First-principles data

Calculations on Eu2Ag3Si5 in No. 72 with PBE+U yield a maximum atom-resolved spin moment of 6.720 μ_B.